Calculated properties

We ran r2SCAN meta-GGA on the He interstitial in La2Sc2O5 (space group No. 74) and found that its volume that one added He atom takes up is 7.4 Å³ and its change of the cell's net moment with one He atom added is 0.00 μB.
We ran r2SCAN meta-GGA on interstitial He in ZnGa (space group Cmcm) and found that its volume that one added He atom takes up is 46.2 Å³ and its change of the cell's net moment with one He atom added is 0.00 μB.